First-principles data

amorphous ternary oxide containing indium and gallium in a mole ratio of 1 to 5, Ga atom (bonded to 4 O at 1.83 to 1.86 Å) (the 3rd highest in coupling of 3 such), pristine structure from quench run 3; r2SCAN with semicore states (remark: such values missed their lab check; a learned potential made the glass); quadrupole coupling C_Q of ⁷¹Ga 9.5 MHz
tungsten (Im-3m), ordered substitutional alloy with Y occupying 1/16 of the W sites, W15Y cell in Pm-3m, no net charge, uniaxial-stress tension in [100], other stress components zero; DFT (r2SCAN); true tensile stress (at 15% tensile strain) 28.0 GPa; true tensile stress (at 17.5% tensile strain) 27.4 GPa
OSi2≡Si• centre near the SiO2 interface on Si(001) (model 3), 0.7 Å into the Si from interface 2, total charge 0, reaction: Si-H + HF → Si-F + H2; RPBE (remark: one path at one site in one model; an end point may not be fully relaxed; not checked against measurements); forward barrier 1.19 eV
pristine Ru(0001) slab, band of the C-C stretch of CH3 bonded to C (one mode per cell) at the reacting site before the step Et* + H* → C2H6 (earlier: C2H6 dissociates at a bond to H), simulation cell of 1.0 nm²; rev-vdW-DF2; mean length of the stretching bonds 1.540 Å
elementary step Al(CH3)Cl2* → Al(CH3)Cl* + Cl* on the Al/Cu-terminated θ-CuAl2(101) surface; harmonic transition-state theory on optB88-vdW//rev-vdW-DF2 (remark: the same calculation in rev-vdW-DF2 missed its lab check on barriers); log10 of the forward rate constant in s⁻¹ (200 °C) 12.6; log10 of the forward rate constant in s⁻¹ (300 °C) 12.7; log10 of the forward rate constant in s⁻¹ (400 °C) 12.8; log10 of the backward rate constant in s⁻¹ (300 °C, per site at unit coverages) 12.8; log10 of the reaction probability per collision from the gas (300 °C) 0.0
aqueous-phase Si–C scission by HF2⁻ in the Si(OH)3-CH2SiH3 cluster model of SiC or SiCO, associative attack at 1 molar etchant, with 3 more water molecules included explicitly; ωB97M-V/C-PCM//B3LYP-D4 (remark: this method missed its lab check); Gibbs energy of the reactant complex relative to the separated reactants (25 °C) 7.8 kJ/mol
isolated Nb adatom on Ta(100); DFT-PBEsol (remark: the same calculation in r2SCAN+rVV10 missed its lab check on barriers); hopping diffusion barrier in the easiest direction 0.840 eV
cleavage of the Si-N bond of SiF2-NH in ring SiF2NH(SiH2NH), a cluster model of silicon nitride, by HF plus H3O⁺ in water, 3 additional explicit water molecules, 1 M preassociated etchant, alternative associative pathway, not the lowest path found; ωB97M-V/SMD//B3LYP-D4 (remark: this method missed its lab check; a structure keeps a stray imaginary mode; ωB97M-V's Si-N barriers are far below those from measured etch rates); Gibbs energy barrier at 25 °C (largest rise from the reactants or any minimum reached first) 29.5 kJ/mol
the aqueous reaction Br2 + Al(OH)2(NH2)(H2O) → NH2Br + AlBr(OH)2(H2O), undissociated molecules at 1 mol/L in pure water, no explicit solvent; r2SCAN-D4/SMD//B3LYP-D4 (remark: checked against only a few measurements); Gibbs energy of reaction at 25 °C 34.9 kJ/mol
Pt in place of one Ti atom 2.2 Å below the TiN(100) surface; RPBE on rescaled rev-vdW-DF2 geometries (remark: the same calculation in rev-vdW-DF2 missed its lab check on pure metals; run without spin, though it may be magnetic); substitution energy (Pt taken from solid Pt, Ti returned to solid Ti) 6.11 eV; segregation energy (from the like site 4.2 Å deep, negative if this site is favored) -1.04 eV
beta-Ga2O3 (C2/m), Fe on Ga's site next to Mg on Ga's site, charge 0, spin 2, on the Ga site with 6 O at a mean 2.00 Å and the Ga site with 6 O at a mean 2.00 Å, about C1 symmetry, nucleus: O with 2 Ga at 1.87 to 1.99 Å and 1 Fe at 1.89 Å, 1.89 Å from the atom with the most spin; PBEsol on HSE06 geometries; isotropic ¹⁷O hyperfine coupling a -8.70 MHz; axial ¹⁷O hyperfine coupling b (A∥ = a + 2b) -3.03 MHz; quadrupole coupling eQVzz/h of ¹⁷O 4.59 MHz; net spin on the atom (in its Voronoi cell) 0.113 electrons
diamond-cubic germanium (Fd-3m), Mn_i center, at the measured lattice, charge +2, spin 5/2, about Td symmetry, nucleus: Ge with 4 Ge at 2.45 to 2.52 Å and 1 Mn at 2.58 Å, 2.58 Å from the atom with the most spin, mean of 4 alike; DD-PBE0 on HSE06 geometries; net spin on the atom (in its Voronoi cell) 0.049 electrons
amorphous ternary oxide containing gallium and zinc in a mole ratio of 2 to 1, O atom (bonded to 2 Ga and 1 Zn; 2.92 Å from the defect) at an O vacancy (charge 0; the missing O was bonded to 3 Ga; nearest metals Ga at 1.6 Å, Ga at 1.7 Å, Zn at 3.4 Å, Zn at 3.4 Å and Ga at 3.5 Å); DFT (r2SCAN) (remark: such values missed their lab check; a learned potential made the glass; includes a lasting rearrangement of the glass; the sign means little, as η is near 1); quadrupole coupling C_Q of ¹⁷O -4.36 MHz; field-gradient asymmetry η 0.94
vitreous As2Se3, one CH4 molecule, deepest energy well in a single cell, centered 2.63 Å from the closest atom of the undisturbed matrix, with a closest contact of 2.70 Å between H and Se; rev-vdW-DF2 on r2SCAN+rVV10 geometries (remark: not checked against measurements; a learned potential made the glass); solution energy (from the free gas, negative if bound) 0.01 eV
ordered Hf0.5Zr0.5O2 (Pc), F_O center, O site, 1 Hf + 2 Zr neighbours at a mean 2.11 Å, net moment 1 μB at charge 0 and 0 μB at charge -1; DFT (r2SCAN) (remark: one charge would lose its carrier to a band; from an extrapolated curve; such values missed their lab check); relaxation energy (charge -1, from the geometry of charge 0) 1.05 eV; Huang Rhys factor (charge -1, from the geometry of charge 0) 36
reaction TiF4* → TiF3* + F* on Al-terminated γ-TiAl(110) precovered with 17.5 Al per nm², A = 1.37 nm²; rev-vdW-DF2 (remark: this method missed its lab check on clean surfaces' barriers; the saddle has no imaginary mode on a rigid slab); activation barrier from the adsorbed reactant 0.73 eV; energy of the transition state relative to the gas-phase reactant -0.88 eV; energy of the transition state less that on the clean surface, both relative to the gas 0.56 eV
antiparallel bilayer of CdI2-type ZnBr2 on HfSe2 midway between AbC AcB and AbC BaC stacking, stacking listed bottom to top, anions in uppercase, layers strained to a common in-plane lattice constant; optB86b-vdW (remark: not checked against measurements; sensitive to the choice of valence shells); energy relative to AbC AcB stacking 16.90 meV per unit cell; interlayer spacing between the facing atomic planes 3.285 Å
aqueous oxidation of the Ge-Si bond in Ge(SiH3)2(OH)-SiH3, a cluster model of SiGe, by peracetic acid with HF, extra explicit H2O: 3, etchant: 1 M and preassociated, oxidation: single-step; LC-ωPBE-D3(BJ)/SMD//B3LYP-D4 (remark: this method missed its lab check); Gibbs energy of the reactant complex relative to the separated reactants (25 °C) 17.5 kJ/mol; Gibbs energy of the transition state relative to the separated reactants (Ge-O forms, Si-O forms, Ge-Si breaks, O-O breaks and H transfer, 25 °C) 88.0 kJ/mol; Gibbs energy of the product complex relative to the separated reactants (25 °C) -427.9 kJ/mol
Fe(C4H5O6)(H2O)4⁺ (aq), octahedral, quintet, ligand bound by 1 alcohol OH and 1 carboxyl O, protonated at alcohol O, carboxyl O and coordinated alcohol O; ligand, in any protonation state: L-tartrate; B3LYP-D4/C-PCM with no outer waters; bond length from Fe to the ligand's carboxyl O 2.047 Å; bond length from Fe to the ligand's alcohol OH 2.230 Å; shortest bond length from Fe to water 2.141 Å; longest bond length from Fe to water 2.193 Å
gas-phase ligand exchange between SnHCl and SiH4 to form SnH2 and SiH3Cl; transition-state theory with Eckart tunneling on ωB97M-V//ωB97X-D3(BJ) (remark: not checked against measurements); log10 of the reaction probability per collision (100 °C, high-pressure limit) -13.8; log10 of the reaction probability per collision (200 °C, high-pressure limit) -11.7; log10 of the reaction probability per collision (300 °C, high-pressure limit) -10.2; log10 of the reaction probability per collision (400 °C, high-pressure limit) -9.2
amorphous In-Ga oxide (In:Ga = 1:2), O atom (bonded to 2 In and 1 Ga; 3.76 Å from the defect) (the higher in coupling of 2 such) at interstitial H (charge +1; as a hydroxyl; nearest metals Ga at 2.2 Å, Ga at 2.4 Å, Ga at 2.5 Å, In at 2.9 Å and Ga at 3.3 Å); HSE06 on r2SCAN geometries (remark: such values missed their lab check; a learned potential made the glass); quadrupole coupling C_Q of ¹⁷O 6.18 MHz
amorphous 5:1:6 indium-gallium-zinc oxide, In atom (bonded to 6 O; 3.77 Å from the defect) at interstitial H (charge -1; as H on metal; nearest metals In at 1.8 Å, In at 1.9 Å, In at 2.8 Å, Ga at 3.1 Å and In at 3.5 Å); HSE06 on r2SCAN geometries (remark: such values missed their lab check, which had only other elements; a learned potential made the glass; usually not the lowest form at this charge; includes a lasting rearrangement of the glass); quadrupole coupling C_Q of ¹¹⁵In -198 MHz
sinoite (disilicon dinitride oxide), (C_N–C_N) defect complex, charge 0, spin 1, about C1 symmetry, nucleus: Si with 1 O at 1.62 Å, 2 N at 1.72 to 1.73 Å and 1 C at 1.80 Å, 4.15 Å from the atom with the most spin; hybrid DFT (HSE06); net spin on the atom (in its Voronoi cell) 0.015 electrons; net s spin on the atom (in its PAW sphere) -0.004 electrons; net p spin on the atom (in its PAW sphere) -0.005 electrons; net d spin on the atom (in its PAW sphere) 0.008 electrons
a 6-layer stack of MoS2 in AbA BcB CaC AbA BcB AbA stacking, sites lettered from the bottom, anions in capitals; r2SCAN+rVV10 (remark: not checked against measurements); share of the conduction band minimum on layer 5 from the bottom 0.00 %; share of the conduction band minimum on layer 6 from the bottom 0.00 %